{"formula": "regular Al-O bond near the interface of SiO2 on the polar faces of Al0.25Ga0.75N", "case": "0.1 Å into the amorphous SiO2 from interface 1, the metal face, (0001), of Al0.25Ga0.75N against SiO2, total charge 0, reaction: Al-O + H2 → Al-H + H-O", "xc": "r2SCAN + transition-state theory with a kT/h prefactor", "remark": "one path at one site in one model; the reactants have a lower arrangement; not checked against measurements", "log10(kf/s⁻¹) with zero-point energy correction at 125 °C": 5.8, "log10(kf/s⁻¹) with zero-point energy correction at 400 °C": 9.0}